We ran TASK on Zn6S3SeTe2 [P3m1] and found that its theoretical electronic band gap is 1.55 eV.
We ran HSE06@PBE on Ge3Si3N8 [No. 174] (-2% isotropic strain within the (0001) plane) and found that its theoretical electronic band gap is 4.92 eV.